First-principles data

With GGA-PBE, we obtain for the (001) surface of MnGe (P213) (4.8 Å film) a mean distance to the nearest neighbour of 2.467 Å, a distance between the film's outermost nuclei of 3.158 Å and a shortest distance between two atoms of 2.466 Å.
Calculations on a neutral Te-on-Re antisite in ReSTe (I-4m2) (24-atom cell, from the pure elements) with GGA-PBE (remark: doubtful: it includes the strain energy of another functional's geometry) yield a defect formation energy of 4.67 eV.
With GGA-PBEsol, we obtain for the (010) face of NbVO5 (Cm) (t_film = 9.3 Å) a mean distance to the nearest neighbour of 1.734 Å, a distance between the film's outermost nuclei of 8.451 Å and a shortest distance between two atoms of 1.588 Å.
Calculations on an Al dopant on a Si site (Al_Si) in GeSi2O6 (C2) (25% Al-doped) with GGA-PBE yield a calculated widest gap near the Fermi level of 4.117 eV and a calculated gap between filled and empty levels of 0.000 eV.
Calculations on an atomically thin sheet of mackinawite (FeS) (N = 3 layers) with r2SCAN+rVV10 (remark: doubtful) yield a calculated band gap of 0.00 eV. Experimentally, FeS (P-62c) has a band gap of 0.1 eV (p-type).
Calculations on a sheet of monoclinic InSe (C2/m) (2 layers) with DFT-LDA yield an ionization energy of 5.58 eV.
Calculations on HfZrTiGeO8 (I-4) with GGA-PBEsol yield a mean electron mass of 2.28 m_e.
With GGA-PBE, we obtain for the (100) face of TiNbB2 (Pmn2_1) (t_film = 6.2 Å) a surface energy of 3.26 J/m2.
Calculations on InGaO3 (Cm) with GGA-PBEsol yield a lattice constant a of 12.54 Å, a lattice constant b of 3.226 Å and a lattice constant c of 6.024 Å.
Calculations on ordered Al0.25Ga0.75P (P-43m) with GGA-PBE yield a density of 3.579 g/cm³, a mean distance to the nearest neighbour of 2.382 Å, a lattice constant a of 5.507 Å, a mean distance from Al to its 4 nearest neighbours of 2.380 Å and a mean distance from Ga to its 4 nearest neighbours of 2.386 Å.
Calculations on the (110) face of zinc-blende AlP (t_film = 5.8 Å) with CHGNet 0.3.0 (machine-learned potential) yield a surface energy of 0.58 J/m2.
With B3LYP, we obtain for the (100) surface of HfTiO4 (C2/m) (18.3 Å film) an ionization energy of 6.80 eV.
With PET-OMat-S (machine-learned potential), we obtain for an As dopant on a Se site (As_Se) in AgAlSSe (R3m) ((0001) biaxial strain ε∥ = +3% (ordered-cell indexing), 1 of 7 sublattice sites) a substitution energy of 0.84 eV.
With GGA-PBEsol, we obtain for the neutral Ga vacancy (V_Ga) (next to 4 N) in Ga2Al2N3As (P3m1) (supercell size: 32 atoms) (remark: doubtful) a density of states within about 0.4 eV of the Fermi level of 0.083 states/eV per atom.
Calculations on an atomically thin sheet of YBi2SbS6 (Cm) (1L) with vdW-DF-C09 (remark: doubtful) yield an electron affinity of 4.84 eV.
Calculations on Ce2NAs (R-3m) with GGA-PBEsol yield a calculated band gap of 0.00 eV.
Calculations on a La dopant on a Ba site (La_Ba) (12-fold site) in Ba3SrNb2O9 (P-3m1) (on 1 of 6 sublattice sites) with HSE (remark: doubtful) yield a net spin moment of the cell of 1 μB and a largest spin moment on one atom of 0.272 μB.
Calculations on the (010) face of Mg2SnS3 (Immm) (t_film = 11.0 Å) with GGA-PBEsol yield an ionization energy of 4.48 eV.
With HSE06@PBE, we obtain for the (100) face of orthorhombic ZnCl2 (t_film = 9.6 Å) an ionization energy of 8.19 eV.
Calculations on an Al dopant on a Si site (Al_Si) in fluorite-type CoSi2 (Fm-3m) (on 1 of 16 sublattice sites) with PET-OMat-S (machine-learned potential) yield a substitution energy of 0.10 eV.
Calculations on SbVC2 (R3m) with GGA-PBE (remark: doubtful: it includes the strain energy of another functional's geometry) yield an energy of formation of 0.73 eV/atom.
With r2SCAN+rVV10, we obtain for the neutral O interstitial (O_i) in ZrMoSe4 (P-6m2) (supercell size: 24 atoms) a largest shift of a host atom of 0.670 Å.
Calculations on the neutral Al vacancy (V_Al) in rhombohedral perovskite BiAlO3 (supercell size: 40 atoms) with GGA-PBEsol yield a mean outward shift of the defect site's first shell of neighbours of 0.176 Å and a largest shift of a host atom of 0.411 Å.
Calculations on the (10-10) face of ZrSiC2 (P6_3mc) (t_film = 8.6 Å) with GGA-PBE yield a calculated band gap of 0.34 eV.